Simulation summary

At the DFT (r2SCAN) level, a defect pair of H at an interstitial site and H at an interstitial site in zinc-blende silicon carbide (3C polytype, charge 0, Cs symmetry, local vibrational mode: the 3rd highest of 5, a bend or wag of H across its bond to Si) shows a harmonic vibrational frequency of 1401 1/cm and a harmonic frequency with both H atoms of the defect replaced by D of 1041 1/cm.
According to DFT (r2SCAN), P-site O in gallium phosphide (charge +1, C3v symmetry, local vibrational mode: the 2nd highest of 2 found about its light atoms, in a phonon gap) (remark: its lab check passed, but had no case like this) has a harmonic vibrational frequency of 276 1/cm, a vibrational wavenumber in the harmonic approximation using a cell with 64 sites and a single k point of 269 1/cm and a harmonic wavenumber after ¹⁶O → ¹⁸O isotopic substitution of the defect's oxygen of 267 1/cm.
According to HSE06 at r²SCAN's lattice, a defect pair of O-site N and Sc-site Zr in C-type scandia (charge -2, C1 symmetry, local vibrational mode: the only one) (remark: its lab check passed, but had no case like this; may lie within the host's longitudinal optical band) has a harmonic vibrational frequency of 731 1/cm.
At the r²SCAN+rVV10 level, the band of the rock of CH3 bonded to Al and Ru (the higher in wavenumber of 2 such; one mode per cell) at the reacting site after the step AlMe3 → AlMe2* + Me* on Ru(0001), with a quarter layer of O in hcp hollows (2×2) (1.0 nm² cell) (remark: such values missed their lab check in r2SCAN+rVV10; the product may have lower forms) shows a harmonic frequency of 599 1/cm and a harmonic band position after H → D exchange of 460 1/cm.
At the r²SCAN+rVV10 level, the band of the symmetric Pt-C stretch of CH3 bonded to Pt (one mode per cell) at the reacting site after the step Pt(MeCp)Me3 → Pt(MeCp)Me2* + Me* on clean Ir(111) (A_cell = 1.0 nm²) (remark: such values missed their lab check in r2SCAN+rVV10; other bonds also changed, which the equation doesn't show; the product may have lower forms) shows a harmonic frequency of 525 1/cm and a harmonic band position after H → D exchange of 484 1/cm.
At the rev-vdW-DF2 level, the band of the rock of CH3 bonded to C (mixed with the twist of CH2 bonded to C and S; the higher in wavenumber of 2 such; one mode per cell) at the reacting site after the step EtSH → SEt* + H* (EtSH dissociates at a bond to H) on bare W(110) (1.1 nm² cell) (remark: such values missed their lab check in r2SCAN+rVV10; the product may have lower forms) shows a harmonic frequency of 1208 1/cm.
At the RPBE at r²SCAN's lattice level, Na on Zn's site next to Si on Zn's site in wurtzite ZnO [P63mc] (charge +1, C1 symmetry, local vibrational mode: the 2nd highest of 4) (remark: its lab check passed, but had no case like this) shows a harmonic vibrational frequency of 821 1/cm.
According to rev-vdW-DF2, the band of the up-and-down vibration of H bonded to three Mo (mixed with the in-plane vibration of H bonded to three Mo; one mode per cell) at the reacting site after the step Et* → CH2=CH2* + H* (earlier: Et is adsorbed alone) on clean Mo(110) (A_cell = 1.1 nm²) (remark: such values missed their lab check in r2SCAN+rVV10; the product may have lower forms) has a harmonic frequency of 1163 1/cm.
At the rev-vdW-DF2 level, the band of the symmetric Si-O stretch of O bonded to Ga and Si (mixed with the bend of OH bonded to Ga and In; Ga-O stretch of O bonded to Ga and Si; one mode per cell) at the reacting site after the step O-H* + O-SiH3* → (O)2SiH2* + H2 (earlier: SiH3(NiPr2) binds at O-H and loses NiPr2 as HNiPr2) on amorphous InGaZnO4 surface model (OH coverage = 6.9 nm⁻²) (A_cell = 1.2 nm²) (remark: such values missed their lab check in r2SCAN+rVV10; one small patch, and a learned potential made the glass; the product may have lower forms) shows a harmonic frequency of 917 1/cm.
At the rev-vdW-DF2 level, the band of the bend of OH bonded to Hf and Si (one mode per cell) at the reacting site before the step O-HfI3* + NH3 → O-HfI2(NH2)* + HI (earlier: HfI4 binds at O-H and loses I as HI) on (101)-oriented alpha-cristobalite SiO2 with 4.9 Q3 Si-OH surface sites per nm² (A_cell = 1.6 nm²) (remark: such values missed their lab check in r2SCAN+rVV10) shows a harmonic frequency of 1130 1/cm.
According to RPBE at r²SCAN's lattice, a defect pair of the O self-interstitial and the O self-interstitial in bixbyite yttria (charge -2, C1 symmetry, local vibrational mode: the 2nd highest of 4) (remark: its lab check passed, but had no case like this; may lie within the host's longitudinal optical band) has a harmonic vibrational frequency of 635 1/cm.
At the DFT (r2SCAN) level, a defect pair of Se-site Cl and H at an interstitial site in zinc selenide (charge 0, C2v symmetry, local vibrational mode: the 2nd highest of 4, a bend or wag of H across its bonds to Zn and Zn) shows a harmonic vibrational frequency of 797 1/cm, a vibrational wavenumber in the harmonic approximation using a cell with 64 sites and a single k point of 801 1/cm, a harmonic wavenumber with deuterium substituted for the hydrogen atom of the defect of 572 1/cm and a ν̃_harm (³⁵Cl → ³⁷Cl at the defect's Cl) of 797 1/cm.
At the DFT (PBEsol) level, the band of the antisymmetric N-H stretch of weakly hydrogen-bonded NH2 bonded to Si (3 modes per cell) at the reacting site before the step N-H* + Ru(EtCp)(dmpd) → N-Ru(EtCp)* + Hdmpd (dmpd = 2,4-dimethylpentadienyl) on β-Si3N4(0001) with 6.0 NH2 and 6.0 NH per nm² (1.5 nm² cell) (remark: such values missed their lab check in r2SCAN+rVV10) shows an intensity-weighted band centre (harmonic) of 3509 1/cm.
At the DFT (r2SCAN) level, a defect pair of In-site Be and antisite P on the In sublattice in indium phosphide (charge 0, Cs symmetry, local vibrational mode: the 7th highest of 13 found about its light atoms, mostly of atoms other than the defect's Be and P, in a phonon gap) (remark: its lab check passed, but had no case like this; further local modes may be missing) shows a harmonic vibrational frequency of 265 1/cm.
According to rev-vdW-DF2, the band of the Ge-H stretch of GeH bonded to Ge and two Si (one mode per cell) at the reacting site after the step SiHCl3(g) → SiCl3* + H* (at the two atoms of one dimer (bare Ge and bare Ge)) on clean, 2×1-reconstructed (001) face of silicon (A_cell = 2.4 nm²) (remark: the product may have lower forms) has a harmonic frequency of 1981 1/cm.
According to PBEsol at r²SCAN's lattice, a defect pair of Hf-site Al and Hf-site Si in ordered Hf0.5Zr0.5O2 [Pc] (polar orthorhombic phase, Hf and Zr in alternate (001) planes, charge -1, C1 symmetry, local vibrational mode: the 2nd highest of 3, mainly a stretch of O-Si) (remark: its lab check passed, but had no case like this) has a harmonic vibrational frequency of 859 1/cm.
At the rev-vdW-DF2 level, the band of the antisymmetric C-H stretch of CH3 bonded to C (2 modes per cell) at the reacting site after the step O-H* + Ru(EtCp)(dmpd) → O-Ru(EtCp)* + Hdmpd (dmpd = 2,4-dimethylpentadienyl) on hydroxylated m-HfO2(-111) with 2.3 terminal and 2.3 bridging OH groups per nm² (A_cell = 1.3 nm²) (remark: such values missed their lab check in r2SCAN+rVV10; the product may have lower forms) shows an intensity-weighted band centre (harmonic) of 3002 1/cm.
According to r²SCAN+rVV10, a gain peak (mostly the symmetric C-H stretch of CH3 bonded to Si) in the infrared difference spectrum (after less before, reacting groups only, field normal to the surface, 20 cm-1 line width) of the step O-H* + SiMe3(NMe2) → O-SiMe3* + HNMe2 on TiN(111) with 1 ML O in the next-layer N positions and H on one third of the O (A_cell = 0.9 nm²) (remark: such values missed their lab check in r2SCAN+rVV10; an idealized termination; the product may have lower forms) has a harmonic frequency of 3018 1/cm.
At the HSE06 at r²SCAN's lattice level, a defect pair of H at an interstitial site and H at an interstitial site in aluminum arsenide (charge 0, nearly D2d symmetry, local vibrational mode: the highest of 3, mainly a stretch of H-H) shows a vibrational wavenumber in the harmonic approximation using a cell with 64 sites and a single k point of 3983 1/cm.
At the HSE06 at r²SCAN's lattice level, O on N's site next to Si on Al's site in wurtzite AlN [P63mc] (charge 0, Cs symmetry, local vibrational mode: the highest of 2, mostly of atoms other than the defect's O and Si, in a phonon gap) (remark: its lab check passed, but had no case like this) shows a harmonic vibrational frequency of 606 1/cm.
At the DFT (PBEsol) level, O on Se's site next to a vacancy of Se in 2H-WSe2 [P63/mmc] (2H polytype, at the measured lattice, charge -1, Cs but nearly C3v symmetry, local vibrational mode: the 3rd highest of 3) shows a harmonic vibrational frequency of 474 1/cm.
At the rev-vdW-DF2 level, the band of the torsion of OH bonded to Ga (mixed with the Ga-O stretch of OH2 bonded to Ga; the 3rd highest in wavenumber of 4 such; one mode per cell) on GaN(0001), with OH on three in four of the top Ga atoms and H2O on the rest (1.0 nm² cell) (remark: the slab has an unscreened polarization field) shows a harmonic frequency of 445 1/cm.
According to r²SCAN+rVV10, the band of the O-H stretch of hydrogen-bonded OH bonded to two Al and Ru (the lower in wavenumber of 2 such; one mode per cell) at the reacting site after the step O-H* + Ru(EtCp)2 → O-Ru(EtCp)* + EtCpH on (0001)-oriented α-Al2O3 with a hydroxylated surface (15.3 bridging OH sites/nm²) (A_cell = 1.4 nm²) (remark: such values missed their lab check in r2SCAN+rVV10; the product may have lower forms) has a harmonic frequency of 3508 1/cm and a harmonic band position after H → D exchange of 2554 1/cm.
According to r²SCAN+rVV10, the band of the skeletal bend at N bonded to two C and Hf (mixed with the antisymmetric Hf-N stretch of N bonded to two C and Hf; rock of CH3 bonded to N; one mode per cell) at the reacting site after the step O-H* + Hf(NMe2)4 → O-Hf(NMe2)3* + HNMe2 on hydroxylated MgO(111), with 13.1 bridging OH per nm² (A_cell = 0.9 nm²) (remark: such values missed their lab check in r2SCAN+rVV10; the product may have lower forms) has a harmonic frequency of 509 1/cm and a harmonic band position after H → D exchange of 437 1/cm.